Simulation summary

tetragonal HfZrON2 [I4mm]
functional: DFT (r2SCAN)
volume per atom: 17.5 A^3/atom

triclinic C26H38N4NiO4 [P-1]
functional: r²SCAN+rVV10
magnetic moment: 0.03 μ_B/atom

trigonal KZnAsCl6 [P312]
functional: r²SCAN+rVV10 shifted to the HSE06 gap
long-wavelength refractive index: 1.94
high-frequency dielectric constant: 3.75
refractive index at a wavelength of 589 nm: 2.01
optical birefringence (λ → ∞): 0.044
double refraction for 589 nm light: 0.053
Abbe number Vd: 18

monoclinic Cs3Cr2SnCl9 [C2]
functional: r²SCAN+U+rVV10
local magnetic moment on Cr: 3.45 μ_B

tetragonal LaNiPdSb2 [P4/nmm]
functional: DFT (r2SCAN)
density of states at the Fermi level with spin-orbit coupling: 0.34 per eV per atom

K3PrDy2O6 [C2/m]
functional: hybrid DFT (HSE06)
remark: 4f levels left out
calculated min. direct gap: 5.40 eV

CuOsCl6 [C2/m]
functional: r²SCAN+rVV10
electron band mass: 3.00 m_0

tetragonal CaCoIn6 [P4/mmm]
functional: DFT (r2SCAN)
shear modulus: 22.9 GPa
Young's modulus (Y): 60.0 GPa
Poisson's ratio ν: 0.31
density: 6.74 g/cm^3
bulk modulus B: 53.0 GPa
universal anisotropy index A^U: 0.35

triclinic C20H30Cl2MnN8O4 [P-1]
functional: r²SCAN+rVV10 shifted to the HSE06 gap
index of refraction at 40° to the b-axis for a wavelength of 589 nm: 1.54
n at 589 nm along the indicatrix axis 25° from the crystallographic c axis: 1.75
principal refractive index at 589 nm (24° from a): 1.91

cubic TaNi4Pd [F-43m]
functional: DFT (r2SCAN)
remark: metallic, and in good metals electrons carry most of the heat
Pugh's ductility index (B/G): 2.05
speed of sound (longitudinal): 5.78 km/s
transverse sound velocity: 3.14 km/s
mean sound speed: 3.51 km/s
θD: 455 K
minimum lattice thermal conductivity: 1.3 W/m·K

monoclinic Ir2B3 [C2/m]
functional: DFT (r2SCAN)
unscreened intraband plasma energy: 3.80 eV
lowest bare plasma energy over all polarisations: 3.12 eV
solar absorptance at zero transmittance: 51 %
T_lum (film thickness 10 nm): 27 %
bandwidth of hyperbolic dispersion: 0.00 eV
mean ε2 over 800–2500 nm (interband only, no Drude term): 20

tetragonal La2Ni2Ag [P4/mbm]
functional: DFT (r2SCAN)
Fermi-level DOS projected onto La 5d orbitals (per eV per La atom): 1.02
Fermi-level DOS projected onto La 4f orbitals (per eV per La atom): 0.088
Fermi-level DOS projected onto Ni 3d orbitals (per eV per Ni atom): 0.40
Fermi-level DOS projected onto Ag 4d orbitals (per eV per Ag atom): 0.052